Simulation summary

Cu2RhMg3(10-10) in #164, 7.6 Å film; HSE06 hybrid DFT; calculated band-gap energy 0.0 eV